DFT results

Formula	Space group	System	Theory	Remark	Result
C$_{14}$H$_{4}$I$_{6}$N$_{4}$	P$\bar{1}$	-	PET-MAD-S 1.6+D3(BJ) (machine-learned potential)	-	volume 18.6 Å³ per atom
C$_{10}$H$_{3}$Br$_{2}$Cl$_{2}$IN$_{2}$	P1	at 2 GPa	r2SCAN+rVV10	-	hole mass (harmonic mean over directions) 4.171 m_e
TiRu2Ni3Al4	P4mm	-	PBEsol	-	reflectance at 589 nm 47.89 %; refractive index at 589 nm 3.128; extinction coefficient at 589 nm 2.640; refractive index at 193 nm 1.632; extinction coefficient at 193 nm 2.153
Be$_{5}$Fe	F$\bar{4}$3m	ferromagnetic	N12-SX	-	computed band gap 0.00 eV
Fe$_{4}$TiSi$_{3}$	P4/mmm	-1% isotropic strain within the (001) plane	HSE06	-	computed band gap 1.12 eV
SiGeS4	I-4	-	r2SCAN	-	hole mass (harmonic mean over directions) 1.213 m_e
NaAgCdSeS	P3m1	uniaxially strained by +3% along [1$\bar{1}$00]	M06	-	computed band gap 1.42 eV
CaNi$_{2}$Pd$_{2}$In$_{6}$	Amm2	-	PET-OMat-S (machine-learned potential)	without LO-TO splitting	top optical phonon 183 cm⁻¹